Simulation summary

Formula, Space group, System, Method, Remark, Result
iron (Fe), -, "(001) slab, approx. thickness 14 Å, Co instead of the outermost Fe", GGA-PBEsol, doubtful, electronic DOS in a window of about ±0.2 eV centered on the Fermi energy 1.358 states/eV per atom; spin polarization around the Fermi energy -18.71 %; largest local magnetic moment (spin contribution) 2.086 μB
CSi₇(010) surface, No. 8, 5.4 Å thick, r²SCAN, -, electronic DOS in a window of about ±0.2 eV centered on the Fermi energy 0.190 states/eV per atom
1T-nickel ditelluride(101̄0) surface, No. 164, 10.0 Å thick, GGA-PBEsol, -, electronic DOS in a window of about ±0.2 eV centered on the Fermi energy 0.598 states/eV per atom
bismuth (Bi), -, "(112̄0) slab, thickness ≈ 14 Å", GGA-PBE, -, electronic DOS in a window of about ±0.2 eV centered on the Fermi energy 0.286 states/eV per atom
CsCl-type GdCd, Pm-3m, -, GGA-PBEsol, -, electronic DOS in a window of about ±0.2 eV centered on the Fermi energy 1.103 states/eV per atom; average band velocity magnitude at E_F 2.974 10⁵ m/s; spin polarization around the Fermi energy 8.96 %; largest local magnetic moment (spin contribution) 7.192 μB
ScLi₆Na(101̄0) surface, No. 166, 4.3 Å thick, RPBE, -, electronic DOS in a window of about ±0.2 eV centered on the Fermi energy 0.816 states/eV per atom
ZrTaN2, C2/m, "(010) surface, 4.6 Å film", DFT-LDA, -, electronic DOS in a window of about ±0.2 eV centered on the Fermi energy 0.713 states/eV per atom
Pd₂PbAs₂(100) surface, No. 129, 6.6 Å thick, GGA-PBE, -, electronic DOS in a window of about ±0.2 eV centered on the Fermi energy 0.483 states/eV per atom
NiFeB₂(010) surface, No. 26, 11.7 Å thick, GGA-PBEsol, -, electronic DOS in a window of about ±0.2 eV centered on the Fermi energy 0.514 states/eV per atom; spin polarization around the Fermi energy -22.63 %; largest local magnetic moment (spin contribution) 1.198 μB
Nb₄PBr(110) surface, No. 99, 4.8 Å thick, GGA-PBE, doubtful, electronic DOS in a window of about ±0.2 eV centered on the Fermi energy 0.468 states/eV per atom
NiPdCoFe₃, No. 38, -, GGA-PBEsol, -, electronic DOS in a window of about ±0.2 eV centered on the Fermi energy 0.890 states/eV per atom; spin polarization around the Fermi energy -66.21 %; largest local magnetic moment (spin contribution) 2.817 μB
AlAgRhRu, No. 216, -, GGA-PBE, -, electronic DOS in a window of about ±0.2 eV centered on the Fermi energy 1.221 states/eV per atom; average band velocity magnitude at E_F 2.823 10⁵ m/s; G_H 58.85 GPa; VRH-averaged elastic modulus E 159.3 GPa; stiffness matrix element C11 217.6 GPa; stiffness matrix element C12 162.5 GPa
Ni, Fm-3m, "(311) surface, 9.5 Å film", DFT-LDA, -, electronic DOS in a window of about ±0.2 eV centered on the Fermi energy 1.808 states/eV per atom; spin polarization around the Fermi energy -80.97 %; largest local magnetic moment (spin contribution) 0.755 μB
CsCl-type AlIr, -, -, PW91, doubtful, electronic DOS in a window of about ±0.2 eV centered on the Fermi energy 0.267 states/eV per atom
WTaSi₄(100) surface, No. 12, 8.0 Å thick, r²SCAN, -, electronic DOS in a window of about ±0.2 eV centered on the Fermi energy 0.499 states/eV per atom
hafnium carbide (HfC), -, "(110) slab, approx. thickness 10 Å, Nb instead of the outermost Hf", GGA-PBEsol, -, electronic DOS in a window of about ±0.2 eV centered on the Fermi energy 0.506 states/eV per atom
ordered Zr₀.₅Ti₀.₅N(112̄0) surface, No. 166, 7.8 Å thick, GGA-PBEsol, -, electronic DOS in a window of about ±0.2 eV centered on the Fermi energy 0.448 states/eV per atom
β-iron monoboride(001) surface, -, 8.0 Å thick, GGA-PBE, -, electronic DOS in a window of about ±0.2 eV centered on the Fermi energy 0.646 states/eV per atom; spin polarization around the Fermi energy -30.16 %; largest local magnetic moment (spin contribution) 2.041 μB
AlSb, I-4m2, "(100) surface, 5.5 Å film", PW91, -, electronic DOS in a window of about ±0.2 eV centered on the Fermi energy 0.313 states/eV per atom
MnP-type platinum silicide(100) surface, -, 5.6 Å thick, r²SCAN, -, electronic DOS in a window of about ±0.2 eV centered on the Fermi energy 0.525 states/eV per atom
VNbSnS₆, No. 8, -, rev-vdW-DF2, -, electronic DOS in a window of about ±0.2 eV centered on the Fermi energy 0.467 states/eV per atom; spin polarization around the Fermi energy 10.61 %; largest local magnetic moment (spin contribution) 0.661 μB
CuHf(110) surface, No. 221, 6.8 Å thick, GGA-PBE, -, electronic DOS in a window of about ±0.2 eV centered on the Fermi energy 1.355 states/eV per atom
WNbO₄, No. 8, -, GGA-PBE, -, electronic DOS in a window of about ±0.2 eV centered on the Fermi energy 0.334 states/eV per atom
AuSbTe₂(112̄0) surface, No. 160, 8.3 Å thick, GGA-PBE, -, electronic DOS in a window of about ±0.2 eV centered on the Fermi energy 0.570 states/eV per atom
Al₂Cu₂Pt(001) surface, No. 12, 17.8 Å thick, GGA-PBE, -, electronic DOS in a window of about ±0.2 eV centered on the Fermi energy 0.307 states/eV per atom
NiTaSi(110) surface, No. 216, 9.9 Å thick, GGA-PBEsol, -, electronic DOS in a window of about ±0.2 eV centered on the Fermi energy 0.380 states/eV per atom
TiW4, R-3m, -, revPBE, -, electronic DOS in a window of about ±0.2 eV centered on the Fermi energy 0.459 states/eV per atom
Ge₃C, No. 156, -, DFT-LDA, -, electronic DOS in a window of about ±0.2 eV centered on the Fermi energy 0.201 states/eV per atom; average band velocity magnitude at E_F 4.765 10⁵ m/s
NbMoCN, P3m1, "(11-20) surface, 7.3 Å film", GGA-PBE, -, electronic DOS in a window of about ±0.2 eV centered on the Fermi energy 0.422 states/eV per atom
hcp silver(0001) surface, No. 194, 9.5 Å thick, GGA-PBEsol, -, electronic DOS in a window of about ±0.2 eV centered on the Fermi energy 0.307 states/eV per atom
RuTiSi(001) surface, No. 62, 14.5 Å thick, GGA-PBE, -, electronic DOS in a window of about ±0.2 eV centered on the Fermi energy 0.821 states/eV per atom
Ni₂LaGe₂(100) surface, No. 139, 4.2 Å thick, GGA-PBEsol, -, electronic DOS in a window of about ±0.2 eV centered on the Fermi energy 0.890 states/eV per atom